Computed values

| compound | space group | case | theory | remark | result |
|---|---|---|---|---|---|
| ScSbSeTe<sub>2</sub> | P2<sub>1</sub>/m | -4.5% biaxial strain in (001), no Poisson relaxation | PBE+D3(BJ) | - | m<sub>h</sub>* (harmonic average over directions) 0.257 m_e; E<sub>strain</sub> 39.97 meV atom⁻¹; average in-plane stress (σ<sub>xx</sub> + σ<sub>yy</sub>)/2 (tensile > 0) -5.439 GPa |
| H3AlO3 | P212121 | +2% biaxial strain in the (001) plane, other dimensions held | LDA | doubtful | m<sub>h</sub>* (harmonic average over directions) 4.243 m_e |
| InSc<sub>2</sub>BN<sub>4</sub> | Cm | +0.75% (010) biaxial strain | PBEsol | doubtful | m<sub>h</sub>* (harmonic average over directions) 1.169 m_e |
| TiSnS<sub>4</sub> | P3m1 | uniaxially strained by -2.25% along [11-20] | vdW-DF-C09 | doubtful: the gap is so narrow that the bands may be inverted | m<sub>h</sub>* (harmonic average over directions) 0.202 m_e |